Within r²SCAN, NaK3TiS4 (P-43m, No. 215) is found to have a m_e* of 1.71 m_0.

Sc2Co4BCSi2 (Amm2, No. 38) was studied in WC, where its average DOS within approximately ±0.4 eV of the Fermi level equals 0.500 states/eV per atom.

Within OFR2, AuInPd (F-43m, No. 216) is found to have a theoretical band gap E_g of 0.00 eV.

Within PET-MAD-S 1.6 (machine-learned potential), Mg2GeSiAs4 (I-42m, No. 121) is found to have a formation energy from the elements of -0.32 eV per atom.

In3AlP4 (Amm2, No. 38) was studied in r²SCAN, where its average volume per atom equals 24.3 Å³ per atom.

LuCuO2 (P63/mmc) was studied in GGA-PBEsol (remark: without LO-TO splitting), where its ω_max(Γ) equals 738 1/cm.

Within r²SCAN, InAl3P3Sb (P3m1) (on the lattice of GaAl3P3Sb) (remark: without LO-TO splitting) is found to have an ω_max(Γ) of 484 1/cm.

MoW3Ge8 (Immm) was studied in GGA-PBEsol, where its average DOS within approximately ±0.4 eV of the Fermi level equals 0.269 states/eV per atom, its ω_max(Γ) of the simulation cell equals 268.8 1/cm and its excess enthalpy over a mechanical mixture of I4/mmm WGe2 and I4/mmm MoGe2 equals -1.008 meV/atom.